Relaxed structures from a DFT study of the aqueous cleavage of the Si-O bond of SiF3-OSi(OH)3 (a cluster model of SiO2) by HF with H3O⁺; 3 further explicit waters, its parts already together

They can include metastable forms and fragments. Learned potentials proposed many of the starting structures.

The products' complex (4 F, 13 H, 8 O and 2 Si atoms, charge +1, singlet), relaxed in B3LYP-D4 in a continuum of water:
27
pbc="F F F"
O 1.819 0.761 0.827
Si 1.656 1.835 -0.412
O 2.902 2.868 -0.289
O 0.178 2.531 -0.178
O 1.63 1.156 -1.879
Si 0.405 -2.786 1.119
F 0.755 -4.369 0.811
F 0.108 -2.463 -0.446
F -0.869 -3.179 2.034
F 1.898 -2.496 1.667
O 0.036 -1.048 1.559
O -1.956 1.158 -0.908
O -0.548 -0.463 -2.324
O -2.45 -0.198 1.26
H 2.69 0.372 1.007
H 3.096 3.493 -1.004
H 0.015 3.043 0.632
H -1.211 1.774 -0.624
H -0.907 -0.713 1.466
H 0.683 -0.332 1.284
H 0.887 0.556 -2.13
H -2.23 0.648 -0.074
H -1.508 0.48 -1.531
H -0.387 -1.274 -1.806
H -0.821 -0.748 -3.211
H -2.791 0.325 2.006
H -3.078 -0.932 1.145
